Computed values

## PbS4Sc2 (space group Pnma, No. 62)
r2SCAN results
lattice thermal conductivity along a at 300 K by the Boltzmann equation in r2SCAN: 0.65 W/(m K)
lattice thermal conductivity along b at 300 K by the Boltzmann equation in r2SCAN: 1.58 W/(m K)
lattice thermal conductivity along c at 300 K by the Boltzmann equation in r2SCAN: 0.63 W/(m K)
free path beyond which half of the heat is carried at 300 K by the Boltzmann equation in r2SCAN: 1.4 nm
mean lattice thermal conductivity with one isotope of each element at 300 K by the Boltzmann equation in r2SCAN: 0.96 W/(m K)
share of the heat-carrying phonons' scattering that is by four-phonon collisions at 300 K by the Boltzmann equation in r2SCAN: 22.5 %

## Ga2SeSi (space group I-42d, No. 122), temperature: 300
Boltzmann equation in the hybrid HSE06 results
mean lattice thermal conductivity at 300 K by the Boltzmann equation in HSE06: 10.60 W/(m K)
lattice thermal conductivity in its worst direction at 300 K by the Boltzmann equation in HSE06: 9.96 W/(m K)
ratio of the best direction's lattice thermal conductivity to the worst's at 300 K by the Boltzmann equation in HSE06: 1.10
mean width of the phonons, as a share of their frequency, at 300 K by the Boltzmann equation in HSE06: 0.88 %
share of the lattice thermal conductivity that is tunnelling between modes at 300 K by the Boltzmann equation in HSE06: 1.31 %